* ordered Hg₀.₅Cd₀.₅BeS₂ [I-42m]: r²SCAN+rVV10 net magnetization 0.0 Bohr magnetons per atom
* (201)-oriented VNb₂C₃ surface [C2/m]: r²SCAN E_vac − EF 4.0 eV
* D03 GaFe₃: r²SCAN+DMFT at 600 K with a fixed double counting relative resistivity variation (assumed scattering rate 1/τ → 0.1/τ) 5 %, DMFT power factor in the paramagnetic state at 600 K 0.4 μW/(cm K²), paramagnetic-state electron thermal conductivity at 600 K from dynamical mean-field theory 8.3 W/mK
* parawollastonite (monocalcium silicate): r²SCAN theoretical density 2.91 g/cm^3, energy relative to the most stable decomposition products -28 meV atom⁻¹, cohesive energy Ec 6.33 eV/atom [experiment: density = 2.91 g/cm³ (parawollastonite)]
* NiSb2O6 [P42/mnm], temperature: 300: r²SCAN+U four-phonon scattering fraction for heat-carrying modes at 300 K from the Boltzmann transport equation with r2SCAN+U 3.4 %, Λ50 (r2SCAN+U phonon BTE, 300 K) 103.8 nm
* Cd₂SO₆H₂ [C2/c]: HSE06 volume per atom 12 Å³/atom
* Ga₂GeTe [I-42d]: an optimally tuned hybrid (PBE-based) tuned SR EXX fraction 24.0 %, spread Ω of the Wannier function used in the optimal tuning 4.66 Å²
* herzenbergite (stannous sulfide): rev-vdW-DF2 theoretical density 5.09 g/cm^3, energy relative to the most stable decomposition products -123 meV atom⁻¹ [experiment: density = 5.2 g/cm³ (herzenbergite, from X-ray cell)]
* (211)-oriented InSc surface [P4/mmm]: r²SCAN E_surf 1.2 J/m^2
* B2 FeCo [Pm-3m]: r²SCAN+rVV10 width of the photon-energy range with indefinite permittivity 0.00 eV, chroma C* 2, color coordinate L* 76, colour coordinate a* 2, b* 1, plasma energy (minimum over polarisation directions) 7.15 eV
* Sr3Ga3NbSi2O14 [P321]: r²SCAN formation enthalpy -2.9 eV/atom
* TbNaO₂ [I4₁/amd], temperature: 300: HSE06 κL along c at 300 K (HSE06, phonon BTE) 6.10 W/mK
* beta-GaS [P63/mmc]: derived from AMSET without the carriers' screening of phonons (r²SCAN's bands fitted to HSE06's, with spin-orbit coupling), and from the phonons' Boltzmann equation (r²SCAN+rVV10) maximum n-type thermoelectric figure of merit at 600 K (κL scaled from 300 K) 0.106
* Al₂Ru₃Si [Immm], spin-orbit: if heavy: r²SCAN r2SCAN resistivity of a square wire of width 8 nm at 300 K, including any spin-orbit correction 14.3 uOhm cm
* Cs₂U₃O₁₄Te₂ [P-1]: r²SCAN formation enthalpy -2.6 eV/atom
* Zr₂SrO₅ [Cmcm]: r²SCAN net magnetization 0.0 Bohr magnetons per atom
* Ga₁₆Ru₇Zr₆ [Fm-3m]: Meep, on r²SCAN wire grid polarizer contrast ratio at 365 nm 22.5 dB, optical transmission through the wire-grid polarizer (WGP) at 365 nm 66 %
* K₂GeP₂ [Ibam]: derived from AMSET without the carriers' screening of phonons (r²SCAN's bands fitted to HSE06's, with spin-orbit coupling), and from the phonons' Boltzmann equation (r²SCAN+rVV10) p-type zT_max at 900 K with κ_lat extrapolated from 300 K 0.385
* L12 Ru₃Nb: r²SCAN lowest principal value of ρe-ph at 300 K from the r2SCAN functional 13.15 uOhm cm, ρ_max/ρ_min over crystal directions in r2SCAN 1.00, r2SCAN electron-phonon resistivity at 77 K in the Ziman approximation 2.01 uOhm cm, phonon-limited (1/ρ)(dρ/dT) at T = 300 K from r2SCAN 0.361 % per K, r2SCAN Drude scattering time τ at 300 K 5.7 fs, r2SCAN plasma frequency 8.10 eV
* MgSb₂Se₄ [C2/m]: r²SCAN+rVV10 net magnetization 0.0 Bohr magnetons per atom
* zincblende magnesium monosulfide: r²SCAN r2SCAN-BTE κl ∥ a at 300 K 43.36 W/mK, r2SCAN lattice thermal conductivity κL in the b direction at 300 K from the phonon Boltzmann equation 43.36 W/mK, lattice thermal conductivity along the c axis at 300 K (BTE, r2SCAN) 43.36 W/mK, Λ at κ_cum/κL = 0.5 (r2SCAN phonon BTE, 300 K) 66.2 nm, isotope-pure κph at T = 300 K, averaged over directions (BTE, r2SCAN) 46.05 W/mK, 4ph share of heat-carrying phonon scattering at T = 300 K in r2SCAN 11.7 %
* Sc2SiS [Cmcm]: r²SCAN+rVV10 theoretical density 3.51 g/cm^3, energy relative to the most stable decomposition products -2 meV atom⁻¹, cohesive energy Ec 5.61 eV/atom, electronic DOS g(EF) 0.44 per eV per atom
* ordered In₁.₅Ga₀.₅O₃ [R-3]: r²SCAN+rVV10 modulus of elasticity in shear 72 GPa, E-modulus 190 GPa
* InPt₂Ca₂ [C2/c]: r²SCAN r2SCAN plasma frequency 2.81 eV, ρ(300 K) for 8 nm × 8 nm wire from r2SCAN 49.9 uOhm cm, r2SCAN electron-phonon resistivity at 77 K in the Ziman approximation 5.87 uOhm cm, r2SCAN Drude scattering time τ at 300 K 20.6 fs, relative temperature coefficient of the electron-phonon resistivity, d(ln ρ)/dT, at 300 K 0.349 % per K, ρ_max/ρ_min over crystal directions in r2SCAN 2.50
* AgZn2InS4 [I-42m]: r²SCAN maximum directional lattice thermal conductivity at 300 K from the Boltzmann transport equation with r2SCAN 3.88 W/mK
* ZnCd₂Te₃ [Imm2], temperature: 300: r²SCAN+rVV10 lattice thermal conductivity along the c axis at 300 K (BTE, r2SCAN) 4.51 W/mK
* Mn3Pd7 [C2/m], (30-1) surface: r²SCAN E_surf 1.7 J/m^2
* HfZr2Co9 [R-3m], (10-11) surface: r²SCAN E_vac − EF 3.6 eV
* NdPdBi [F-43m]: r²SCAN+rVV10 modulus of elasticity in shear 41 GPa, E-modulus 107 GPa
* Y₃LaSe₆ [P2₁/m]: r²SCAN+rVV10 theoretical density 5.42 g/cm^3, energy relative to the most stable decomposition products -11 meV atom⁻¹, cohesive energy Ec 5.60 eV/atom
* pyrochlore La2Ti2O7 [Fd-3m]: HSE06 formation enthalpy -3.4 eV/atom
* VMnMg₃₀O₃₂ [P4/mmm]: r²SCAN+U (remark: without scattering by spins) a-axis lattice thermal conductivity κ_lat at 300 K (r2SCAN+U, phonon BTE) 32.18 W/mK, b-axis κL at 300 K from the phonon BTE with r2SCAN+U 32.18 W/mK, c-axis lattice thermal conductivity at 300 K from the Boltzmann transport equation with r2SCAN+U 32.23 W/mK, maximum directional κL at 300 K from the r2SCAN+U phonon Boltzmann transport equation 32.23 W/mK, directionally averaged isotopically pure lattice thermal conductivity κ_lat at 300 K from the Boltzmann transport equation with r²SCAN+U 33.47 W/mK